Calculated properties

crystal & system & method & remark & initial-state Bader charge of Ir (no core hole) [e] & Bader charge of Ir with the core hole (hole charge included) [e] \\
\hline
bare Ir(111) slab & surface Ir atom (bonded to 9 Ir, and to C and Mo of the adsorbate; 0.2 Å above the adsorbate-free surface's top heavy atom) beside reacted Mo(CO)6 (split into C4MoO4 (on Ir) and 2 × CO (on Ir)), at a coverage of 0.98/nm² & r2SCAN on r2SCAN+rVV10 geometries & other products may be lower & -0.06 & -0.20 \\